DFT results

When TlLaTeO<sub>6</sub> (P312) is calculated with DFT (r2SCAN), the electron band mass is 0.51 m0.
We ran r2SCAN+D4 on scandium oxyiodide (ScOI) (Pmmn) and found that its electron band mass is 1.46 m0.
When NaMn2SbSe (I4mm) is calculated with DFT (r2SCAN), the electron band mass is 1.27 m0.
We ran DFT (r2SCAN) on gallium antimonate (GaSbO<sub>4</sub>) (Cmmm) and found that its electron band mass is 0.25 m0.
We ran DFT (r2SCAN) on Ba2CdWO6 (I4/m, No. 87) and found that its electron band mass is 2.01 m0.
When Ca3SbN (R-3m) is calculated with r2SCAN, without spin-orbit coupling, the electron band mass is 0.65 m0.
When CrVO4-type aluminum orthophosphate is calculated with DFT (r2SCAN), the electron band mass is 0.46 m0.
When rhenium selenide sulfide (ReSeS) (F-43m) is calculated with r2SCAN+rVV10, the electron band mass is 0.46 m0.
When BiSbI<sub>2</sub> (C2/m) is calculated with r2SCAN+D4, the electron band mass is 0.28 m0.
We ran DFT (r2SCAN) on LiSr<sub>2</sub>SbO (P4/mmm) and found that its electron band mass is 0.19 m0.
We ran r2SCAN+rVV10 on Cd<sub>7</sub>Se<sub>6</sub>Cl<sub>2</sub> (Pm) and found that its electron band mass is 0.17 m0.
When barium titanium trisulfide (BaTiS<sub>3</sub>) (P6<sub>3</sub>mc) is calculated with r2SCAN+rVV10, the electron band mass is 0.68 m0.
When Zn<sub>4</sub>BeO<sub>5</sub> (I-4) is calculated with DFT (r2SCAN), the electron band mass is 0.28 m0.
When BeIn<sub>2</sub>O<sub>4</sub> (I4/mmm) is calculated with DFT (r2SCAN), the electron band mass is 0.17 m0.
We ran r2SCAN+D4 on NbSCl (R3m) and found that its electron band mass is 1.00 m0.
We ran DFT (r2SCAN) on half-Heusler LiMgSb (F-43m) and found that its electron band mass is 0.39 m0.